Calculations on HgPtSe3 (C2/m) with r2SCAN+rVV10 yield a volume of 23.3 Å3/atom.
Calculations on Al₃Mo₂Ti₃ (#224) with PBE yield a volume of 15.8 Å3/atom.
Calculations on IrSn (P6/mmm) with PBE yield a ΔHf of -0.14 eV/atom.
Calculations on Pt₂VW (#123) with r²SCAN yield a ΔHf of -0.39 eV/atom.